Compound, Space group, Theory, Remark, E_f [eV atom⁻¹]
RuRh3, Pmmm, rSCAN, doubtful: it includes the strain energy of another functional's geometry, 0.0
PdTl2F6, Fm-3m, GGA-PBEsol, -, -1.6